Calculated properties

When ordered AlSe₀.₇₅S₀.₂₅ (space group Cm) is calculated with HSE06+D3(BJ), the lowest optical-branch frequency at the BZ center (negative for an imaginary mode) is 68.75 cm-1. We ran hybrid DFT (HSE06) on ZnGe₂O₅ (space group C2/c) and found that its lowest optical-branch frequency at the BZ center (negative for an imaginary mode) is 56.17 cm-1.